{"compound": "Fr2NaLiSe2", "space_group": "P-4m2", "system": "+3% uniaxial strain along [100]", "method": "HSE06", "c-axis lattice parameter [angstrom]": 8.109, "density [g cm⁻³]": 5.274, "average nearest-neighbor distance ⟨dNN⟩ [angstrom]": 3.113, "shortest Na–X distance (X in the first shell) [angstrom]": 2.838, "maximum distance from Na to its first-shell neighbors [angstrom]": 2.893, "average transverse strain [%]": -0.925}
{"compound": "Ti2TaNbCo2Al10", "space_group": "I4/mmm", "method": "GAM", "density of states N(E) averaged over approximately EF ± 0.4 eV [states/eV per atom]": 0.808}
{"compound": "Mg2HgZn2Te5", "space_group": "I-4m2", "method": "HSEsol", "calculated Eg [eV]": 1.71}
{"compound": "C4N5S3", "space_group": "P-1", "method": "optPBE-vdW", "density of states N(E) averaged over approximately EF ± 0.4 eV [states/eV per atom]": 0.195}
{"compound": "SnWS2Se2", "space_group": "P-3m1", "method": "HSE06", "remark": "doubtful: it includes the strain energy of another functional's geometry", "ΔHf [eV atom⁻¹]": -0.27}
{"compound": "Cu4ZnCdSn2S8", "space_group": "C2", "system": "+1% biaxial strain parallel to (001)", "method": "HSE06", "calculated minimum direct band gap [eV]": 1.346, "E_strained − E_unstrained [meV atom⁻¹]": 1.480, "avg. in-plane stress (+ = tension) [GPa]": 1.227}
{"compound": "La2FeRu2Ni", "space_group": "C2/m", "method": "r2SCAN", "density of states N(E) averaged over approximately EF ± 0.2 eV [states/eV per atom]": 0.717, "degree of spin polarisation around EF [%]": -25.81, "highest spin moment of any atom [Bohr magnetons]": 2.942}
{"compound": "GeSn3S6Te2", "space_group": "P3m1", "method": "SOGGA", "density of states N(E) averaged over approximately EF ± 0.4 eV [states/eV per atom]": 0.275}
{"compound": "V6WSi", "space_group": "Pm-3", "method": "BEEF-vdW", "density of states N(E) averaged over approximately EF ± 0.2 eV [states/eV per atom]": 0.864}
{"compound": "PuBr3", "system": "ultrathin sheet", "method": "PBEsol", "highest spin moment of any atom [Bohr magnetons]": 4.768}
{"compound": "Fe5Co2Ni", "space_group": "Cmm2", "system": "uniaxial strain ε = -1% along [100]", "method": "PBEsol", "a-axis lattice constant [angstrom]": 2.782, "b-axis lattice constant [angstrom]": 3.944, "c-axis lattice parameter [angstrom]": 15.82, "density [g cm⁻³]": 8.723, "average nearest-neighbor distance ⟨dNN⟩ [angstrom]": 2.409, "shortest Fe–X distance (X in the first shell) [angstrom]": 2.405}
{"compound": "Fr3YLu2S6", "space_group": "C2/m", "system": "at 1 GPa", "method": "HSE06", "remark": "doubtful", "average electron effective mass [m_0]": 0.42}
{"compound": "CrFe2Pd", "space_group": "Fm-3m", "method": "PET-OMat-S (machine-learned potential)", "remark": "not the ground state", "average volume per atom [Å³ per atom]": 13.1}
{"compound": "Mn5Fe2Pd7", "space_group": "P4/mmm", "system": "on the lattice of Mn5Fe2Ni7", "method": "HSE06", "total magnetic moment per atom [Bohr magnetons per atom]": 2.18}
{"compound": "Pb3Sn3S2Te4", "space_group": "P4mm", "method": "MACE-MPA-0 (machine-learned potential)", "average volume per atom [Å³ per atom]": 31.7}
{"compound": "BaRhSeO6", "space_group": "P312", "method": "MACE-MPA-0 (machine-learned potential)", "G_Hill [GPa]": 35.22, "Young's modulus (Voigt–Reuss–Hill average) [GPa]": 93.17, "elastic tensor component C11 [GPa]": 170.2, "elastic tensor component C12 [GPa]": 75.02, "elastic tensor component C13 [GPa]": 49.92, "elastic tensor component C33 [GPa]": 118.2}